{"compound": "tetragonal TiAl intermetallic", "space_group": "#123", "system": "L1₀, uniaxial strain perpendicular to (100), in-plane lattice clamped", "method": "PBEsol", "remark": "not checked against measurements; in r2SCAN an instability sets in before the peak", "ideal strength in uniaxial strain (first peak of the true stress) [GPa]": 24.4, "engineering tensile strain at the peak stress [%]": 27}
{"compound": "cubic Al3Sc intermetallic", "space_group": "#221", "system": "L1_2, strain applied along the (111) plane normal, no lateral relaxation", "method": "RPBE", "remark": "not checked against measurements", "ideal strength in uniaxial strain (first peak of the true stress) [GPa]": 13.5, "engineering tensile strain at the peak stress [%]": 21}
{"compound": "hexagonal Co", "space_group": "#194", "system": "under uniaxial strain perpendicular to (10-10), in-plane lattice parameters fixed", "method": "RPBE", "remark": "not checked against measurements; in PBEsol an instability sets in before the peak", "ideal strength in uniaxial strain (first peak of the true stress) [GPa]": 30.2, "engineering tensile strain at the peak stress [%]": 27}